Simulation summary

[HSE06+D3(BJ)] SnSSe [Ima2], ordering with Ima2 symmetry, 57% of pairs unlike (remark: doubtful: it includes the strain energy of another functional's geometry): relative energy vs. the Ima2 ordering with 71% heteroatomic pairs = -2.740 meV/atom